First-principles data

InAl7As8 (R3m), Ga substituting for Al (site 2 of 7), 1 in 21
functional: DFT (PBEsol)
substitution energy: 0.27 eV

Ag3 Cu3 Sn2 (P4mm), cadmium dopant on a tin site (Cd_{Sn}) (next to 4 Ag and 8 Cu), 1 in 8
functional: DFT (LDA)
remark: doubtful: it includes the strain energy of another functional's geometry
substitution energy: -0.11 eV

Al1 Cu1 Ti1 (Imma), indium dopant on an aluminum site (In_{Al}), 1 in 12
functional: DFT (r2SCAN)
substitution energy: 1.06 eV

Co2 Sn13 (P-1), lead dopant on a tin site (Pb_{Sn}) (site 1 of 7), 1 in 26
functional: MACE-MPA-0 (machine-learned potential)
substitution energy: 0.34 eV

Zr2IrNi3Si4 (P-4m2), Hf substituting for Zr, 1 in 8
functional: SCAN+rVV10
remark: doubtful: it includes the strain energy of another functional's geometry
substitution energy: 0.50 eV

Cu3Au-type Pd₃Sn, molybdenum dopant on a palladium site (Mo_{Pd}), 1 in 24
functional: optB88-vdW
remark: doubtful: it includes the strain energy of another functional's geometry
substitution energy: 2.07 eV

L12 FePd₃, molybdenum dopant on an iron site (Mo_{Fe}), 1 in 8
functional: DFT (PBEsol)
substitution energy: 0.08 eV

TiRu2IrCo4 (C2/m), Rh substituting for Co (site 1 of 3), 1 in 16
functional: hybrid DFT (HSE06)
remark: doubtful: it includes the strain energy of another functional's geometry
substitution energy: -1.21 eV

Cu1 O3 Sr2 (Immm), bromine dopant on an oxygen site (Br_{O}) (next to 1 Cu), 1 in 15
functional: DFT (r2SCAN)
substitution energy: 2.75 eV

Al5 W1 (P6₃22), molybdenum dopant on a tungsten site (Mo_{W}), 1 in 6
functional: DFT (LDA)
remark: doubtful: it includes the strain energy of another functional's geometry
substitution energy: -0.45 eV

Ca1 O6 V2 (C2/m), indium dopant on a vanadium site (In_{V}), 1 in 6
functional: hybrid DFT (HSE06)
remark: doubtful: it includes the strain energy of another functional's geometry
substitution energy: 8.36 eV

InGa4Te7 (Pmn21), Cd substituting for Ga (site 2 of 2), 1 in 8
functional: DFT (r2SCAN)
substitution energy: 0.00 eV

TaRuPd2 (P4/mmm), Ni substituting for Ru, 1 in 8
functional: DFT (PBEsol)
substitution energy: -0.36 eV

In3Au3PdSn2 (P3m1), As substituting for Sn (10-fold site), 1 in 8
functional: hybrid DFT (HSE06)
substitution energy: 0.62 eV

Fe2 Ge1 La2 Si1 (P4mm), gallium dopant on a silicon site (Ga_{Si}), 1 in 4
functional: DFT (PBEsol)
substitution energy: 1.09 eV

Al2 O3 (Pbcn), lead dopant on an aluminum site (Pb_{Al}), 1 in 16
functional: hybrid DFT (HSE06)
remark: doubtful: it includes the strain energy of another functional's geometry
substitution energy: 8.76 eV